Calculated properties

r²SCAN+rVV10 run on non-crystalline HfO2 with 6.7 surface OH groups per square nanometer, reaction C2H3O2* + H2O → AcOH + OH* at a full inhibitor layer of acetic acid (bound by AcOH + OH* → C2H3O2* + H2O; 6.7 per nm²), simulation cell cross-section 1.19 nm² (remark: one patch of a glass that a learned potential made) finished: length of the new O-Hf bond in the product = 1.95 Å